Calculated properties

Q: What does DFT-PBEsol give for Al2CuGaIrNi [I4mm, tetragonal]?
A: The average volume per atom is 13 Å³ per atom.

Task: estimate the r2SCAN+rVV10 result for La2RhSn4 [Amm2, orthorhombic].
Answer: average volume per atom 27 Å³ per atom